Hf₂VS₄Se₂ (space group Cm, monoclinic) by PBE+D3(BJ) -> heat of formation -1.28 eV/atom
ScGaAl₂P₄ (space group Pm, monoclinic) by PBEsol -> heat of formation -0.57 eV/atom
HfZr₂Se₆ (space group P-31m, trigonal) by PET-OMat-S+D3(BJ) (machine-learned potential) -> heat of formation -1.34 eV/atom
Al₂PAs (space group R3m, rhombohedral) by PBEsol -> heat of formation -0.50 eV/atom
InP by PBEsol -> heat of formation -0.22 eV/atom; vs experimental value: formation enthalpy = -88.7 kJ/mol (298 K)
Al₃PSbAs (space group Cm, monoclinic) by PET-OMAD-S (machine-learned potential) -> heat of formation -0.33 eV/atom
BaSrSi12 (space group Amm2) by LAK (remark: doubtful: it includes the strain energy of another functional's geometry) -> heat of formation 0.07 eV/atom
GaAlNP (space group P3m1, trigonal) by SevenNet-l3i5 (machine-learned potential) -> heat of formation -0.48 eV/atom
Zn₂C (space group P4₂/mnm, tetragonal) by r²SCAN -> heat of formation 0.55 eV/atom
AlGa₂BP₄ (space group P-42m, tetragonal) by PET-OMAD-S+D3(BJ) (machine-learned potential) -> heat of formation -0.30 eV/atom
TiNiGe (space group Pnma) by LDA -> heat of formation -0.77 eV/atom
HfZrGe₂O₈ (space group I-4, tetragonal) by r²SCAN (remark: doubtful: it includes the strain energy of another functional's geometry) -> heat of formation -2.87 eV/atom
Ni3Ag3Al2 (space group Pmm2) by PET-OMat-S (machine-learned potential) -> heat of formation -0.10 eV/atom
Ag2Mg3Zn (space group P63/mmc) by LDA -> heat of formation 0.06 eV/atom
In₄AlGaSb₆ (space group Pm, monoclinic) by PBEsol -> heat of formation -0.08 eV/atom
Nb2CN (space group P-3m1) by SevenNet-l3i5 (machine-learned potential) -> heat of formation -0.79 eV/atom
Cd₂Ti₃O₈ (space group R-3m, rhombohedral) by PBEsol -> heat of formation -2.44 eV/atom
MgCdAlGa3O8 (space group R3m) by PBEsol -> heat of formation -2.18 eV/atom
Sc₃In₂Ga₃ (space group P-6m2, hexagonal) by MACE-MPA-0 (machine-learned potential) -> heat of formation -0.31 eV/atom
In₅GaSb₃As₃ (space group Cm, monoclinic) by r²SCAN -> heat of formation -0.29 eV/atom
AuCu₂Al (space group Pmmm, orthorhombic) by MACE-MPA-0 (machine-learned potential) -> heat of formation -0.18 eV/atom
PbF₂ (space group P4₁2₁2, tetragonal) by SevenNet-0 (machine-learned potential) (remark: doubtful: it relaxed to a cell whose proportions differ from the given one's by over 8%) -> heat of formation -2.32 eV/atom; vs experimental value: PbF2 (phase not stated): formation enthalpy = -664 kJ/mol (298 K)
MnBiSbTe4 (space group R3m), sheet, 1 layer by SCAN (remark: doubtful: it includes the strain energy of another functional's geometry) -> heat of formation -0.20 eV/atom
RbNaBeF₄ (space group P6₃, hexagonal) by PBEsol -> heat of formation -3.02 eV/atom
SnHf₂GeO₈ (space group P2, monoclinic) by PBEsol -> heat of formation -2.67 eV/atom
AgAu₃ (space group P-3m1, trigonal) by PBEsol -> heat of formation -0.02 eV/atom
Bi₃Se₂S (space group P-3m1, trigonal) by PBE (remark: doubtful: it includes the strain energy of another functional's geometry) -> heat of formation -0.16 eV/atom
Ga₂TeSe (space group P-3m1, trigonal) by PBE+D3(BJ) -> heat of formation -0.40 eV/atom
β-ZrSi (space group Cmcm, orthorhombic) by PBE (remark: doubtful: it includes the strain energy of another functional's geometry) -> heat of formation -0.95 eV/atom; vs experimental value: ZrSi (B27 orthorhombic, Pnma): formation enthalpy = -35 kcal/mol
ZrPtS2Se2 (space group Pm), sheet, 1 layer by PET-OMAD-S+D3(BJ) (machine-learned potential) -> heat of formation -0.74 eV/atom
Bi₂Sb₂SeTe₅ (space group Pm, monoclinic) by rVV10 (remark: doubtful: it includes the strain energy of another functional's geometry) -> heat of formation -0.17 eV/atom
Ga5Al3N3Sb4As (space group P3m1) by SevenNet-0 (machine-learned potential) -> heat of formation -0.06 eV/atom